Crystal, System, Functional, Remark, "Ea,app (from the gas-phase reactant) [eV]"
Si2H6(ad) → 2 SiH3(ad) on Mo(110) (N(CH3)2 precoverage: 4.5 nm⁻²), 1.12 nm² of surface per periodic cell, r2SCAN+rVV10//rev-vdW-DF2, "the same calculation in rev-vdW-DF2 missed its lab check on clean surfaces' barriers; only an estimate, as no saddle converged", 0.36
reaction Ru(acac)3* → Ru(CH3C(O)CHC(CH2)O)(acac)2* + H* on Ru(0001) precovered with 1.3 acac per nm², "1.59 nm² cell, acac: acetylacetonate", optB88-vdW//rev-vdW-DF2, the same calculation in rev-vdW-DF2 missed its lab check on clean surfaces' barriers; any barrier to entering the layer is left out, -2.30